According to r2SCAN on r2SCAN+rVV10 geometries, reacted O3 (split into H2O2 (with H2 from the slab, on Ru) and O (on Ru)) on Ru(0001) with 1 ML of H in fcc sites (at a coverage of 0.99/nm²) (remark: other products may be lower) has a work function with the adsorbate present of 5.26 eV.